Simulation summary

## Be4MgCN2 (R-3m)
HSE results
computed energy band gap: 3.27 eV